Sr3Ag2Mg2P4 in P-3m1 | r²SCAN | calculated minimum direct band gap: 1.003 eV
Nb2Ru in I4/mcm, No. 140 | PBEsol | volume per atom: 16.8 Å³/atom
ordered W0.5Mo0.5Pt in P4/mmm, No. 123 | AM05 (remark: doubtful: it includes the strain energy of another functional's geometry) | E_form: -0.24 eV atom⁻¹
Co2MnFe in P4/mmm | vdW-DF2 | volume per atom: 12.4 Å³/atom
β-MgAgSb in P4/nmm, No. 129 | r²SCAN | lattice parameter a: 4.396 angstrom | length of lattice vector c: 6.889 angstrom | ρ_calc: 6.334 g/cm^3 | mean nearest-neighbour (NN) spacing: 2.890 angstrom | distance from silver to the closest atom in its first coordination shell: 2.918 angstrom | distance from Ag to its farthest first-shell neighbor: 3.109 angstrom
Sc3In2GaN6 in P3m1, No. 156, +2.25% shear strain between [1-100] and [0001] | LC-ωPBE | calculated minimum direct band gap: 7.291 eV
NbZr3Ti2N6 in P-3m1, No. 164 | PET-OMat-S (machine-learned potential) | volume per atom: 11.1 Å³/atom
Na3Nb2BiO9 in P-3m1, No. 164 | r²SCAN (remark: doubtful) | hole effective mass mh* harmonically averaged over directions: 1.536 m_0